[LDA on r²SCAN+rVV10 geometries] free-standing (101) slab of tetragonal (P42/nmc) HfO₂ with 6 cation layers, planes indexed in a 3.6 Å × 3.6 Å × 5.2 Å cell, no surface passivation, 1 substitutional Ba (Hf site, top cation layer) and 1 vacant O site per 45 Å² cell (remark: not checked against measurements; the doped film is only metastable): solution energy (taking up rock-salt BaO and giving off monoclinic HfO2) = -2.121 eV per Ba, vacuum-level offset of the doped film minus that of the undoped film (dopant-side face relative to the opposite face) = -1.27 eV